Simulation summary

Formula; Space group; System; Theory; Bulk modulus [GPa]; measured
Mg3Lu4Al; P4/mmm; on the lattice of Mg3Sc4Al; GGA-PBEsol; 72; -
MgCd₃Se₂Te₂; P3m1, trigonal; -; r²SCAN; 44; -
RuPt₈; I4/mmm, tetragonal; -; MACE-MPA-0 (machine-learned potential); 256; -
InGaAl₅N₇; R3m, rhombohedral; -; GGA-PBEsol; 186; -
V₂CO; P6₃/mmc, hexagonal; -; PET-MAD-S 1.6 (machine-learned potential); 239; -
Ca₂CdO₃; P3̄m1, trigonal; -; GGA-PBEsol; 124; -
VFe₂Pt₂; C2/m, monoclinic; -; PET-OMat-S (machine-learned potential); 154; -
MgCoSn₂O₆; R3, rhombohedral; -; SevenNet-l3i5 (machine-learned potential); 138; -
V₆Cr₅In; Immm, orthorhombic; -; GGA-PBEsol; 214; -
HCl; I4mm; at 1.5 GPa; rev-vdW-DF2; 15; HCl (solid) at ambient pressure: bulk modulus = 0.79 GPa
Pb₂Sn₃HgTe₆; C2/m, monoclinic; -; PET-MAD-S 1.6 (machine-learned potential); 38; -
SrAu₃Ga₂; P6/mmm, hexagonal; -; GGA-PBEsol; 90; -
CoPtCu₅; R3m, rhombohedral; -; EAM (force field); 137; -
In₂Se₃S₂; Cm, monoclinic; -; GGA-PBEsol; 24; -
La₆CoSn₂; P6̄2m, hexagonal; -; GGA-PBEsol; 50; -
IrNi₈; I4/mmm, tetragonal; -; r²SCAN; 229; -